Calculated properties

CuNi<sub>3</sub>V<sub>4</sub>O<sub>14</sub> in No. 1 by r2SCAN (remark: doubtful) -> average electron effective mass 7.46 m₀
Mn2Ga5, (100) film, about 9 Å thick, with Sn for the outermost Ga by PBEsol -> magnetization M 0.62 Bohr magnetons per atom
Mg<sub>4</sub>La<sub>2</sub>NiAu in No. 38, La<sub>i</sub><sup>×</sup> defect, vs. pure elements, 32 atoms/cell by PET-OMAD-S (machine-learned potential) -> ΔE<sub>f</sub> 0.98 eV
Sr<sub>2</sub>AgCu<sub>3</sub>P<sub>4</sub> in No. 115, Va<sub>Cu</sub><sup>×</sup> defect (4-fold site), vs. pure elements, 30 atoms/cell by PBEsol -> ΔE<sub>f</sub> 0.72 eV